Si dangling bond (backed by three N) after S addition, near the SiO2/Si3N4 interface, depth in a-Si3N4 = 6.8 Å, relative to interface 1 by TASK (remark: one site in one model; one charge is only metastable; the glass itself may hold the carrier; a lower structure may be missing; the passivant also bonds to other atoms; its rebonding leaves an atom further out short of a bond; the same calculation in HSE06 missed its lab check) → defect level (+2/+1) above EV of a-Si3N4 -0.76 eV